First-principles data

LiLu2RuO6 (space group P2_1/c, no. 14) was studied in DFT (LDA), where its highest spin magnetic moment among all atomic sites equals 1.847 μ_B.
Within DFT (r2SCAN), hexagonal InFeO3 (at 3 GPa) (remark: not the ground state) is found to have a magnetic moment per atom of 1.00 μB/atom.
Within DFT-PBEsol, NaLaTi2O6 (space group R3) is found to have a mean atomic volume of 11.4 Å³/atom.
KAgCdS2 (space group P2/c) was studied in DFT (r2SCAN), where its a equals 7.142 Å, its cell parameter along the b axis equals 5.518 Å, its unit-cell edge length c equals 6.937 Å, its density ρ equals 4.056 g/cc, its nearest-neighbor distance averaged over all atoms equals 2.575 Å and its cell angle beta (conventional cell) equals 104.4 °.
In3Ga3AlAs7 (space group R3m, no. 160) was studied in PET-MAD-S 1.6 (machine-learned potential), where its mean atomic volume equals 25.2 Å³/atom.
Within PET-OMAD-S (machine-learned potential), Ti2ZnGe3 (space group Amm2, no. 38) (+1% biaxial strain in the (100) plane) is found to have a lowest ω_opt(Γ) (< 0 if imaginary) of 82.65 cm⁻¹.
Within optB88-vdW, HfW2N (space group P4/nmm, no. 129) is found to have a mean density of states in a window of roughly ±0.2 eV centred on E_F of 0.470 states/eV per atom.
La2RhGa (space group P4/mmm) was studied in PET-OMat-S (machine-learned potential), where its lowest ω_opt(Γ) (< 0 if imaginary) equals 48.50 cm⁻¹.